Calculated properties

B substituting for Si (site 2 of 4) in Si6CGe5 [Pmm2] (1 in 12) was studied in DFT (PBE), where its lattice constant a equals 3.895 Å, its lattice parameter b equals 11.43 Å, its cell parameter along the c axis equals 5.252 Å, its average of the 4 shortest interatomic distances from the doping site equals 1.989 Å and its relative change in volume per atom equals -1.225 %.